PBEsol on HSE06 geometries predicts that Mg on In's site next to a vacancy of O in bixbyite In2O3 (space group Ia-3) (charge +2, spin 1/2, on the In site with 6 O at a mean 2.19 Å, about C1 symmetry, nucleus: In with 6 O at 2.12 to 2.36 Å, 4.62 Å from the atom with the most spin) (remark: the isotropic part lacks core polarization) has an isotropic ¹¹⁵In hyperfine coupling a of -95.4 MHz and an axial ¹¹⁵In hyperfine coupling b (A∥ = a + 2b) of 4.32 MHz.

PBEsol on HSE06 geometries predicts that interstitial phosphorus in zinc-blende indium(III) phosphide (space group F-43m, cubic) (charge 0, spin 1/2, about Cs symmetry, nucleus: In with 4 P at 2.45 to 2.60 Å, 2.45 Å from the atom with the most spin) (remark: the isotropic part lacks core polarization) has an isotropic ¹¹⁵In hyperfine coupling a of -76.1 MHz and an axial ¹¹⁵In hyperfine coupling b (A∥ = a + 2b) of -3.65 MHz.

HSE06 hybrid DFT predicts that a substitutional indium impurity in diamond cubic elemental silicon (space group Fd-3m, cubic) (charge 0, spin 1/2, about Cs symmetry, nucleus: In with 4 Si at 2.52 to 2.60 Å, part of the defect, 2.6 Å from the atom with the most spin) (remark: the cell is far too small for this state; the isotropic part lacks core polarization) has an isotropic ¹¹⁵In hyperfine coupling a of -98.8 MHz and an axial ¹¹⁵In hyperfine coupling b (A∥ = a + 2b) of 50.0 MHz.

r2SCAN on HSE06 geometries gives interstitial nitrogen in indium gallium zinc oxide (space group P2/m, monoclinic) (Ga and Zn ordered in rows, charge +2, spin 1/2, about Cs symmetry, nucleus: In with 6 O at 2.10 to 2.39 Å, 3.07 Å from the atom with the most spin, mean of 2 alike) (remark: the isotropic part lacks core polarization) an isotropic ¹¹⁵In hyperfine coupling a of 67.2 MHz and an axial ¹¹⁵In hyperfine coupling b (A∥ = a + 2b) of 3.40 MHz.